Simulation summary

- Ta13Nb3 in Amm2, neutral Nb vacancy (next to 2 Nb and 6 Ta), 32-atom cell: MS0 (remark: doubtful) N(E) within ~0.4 eV of E$_{F}$ 1.214 states/eV per atom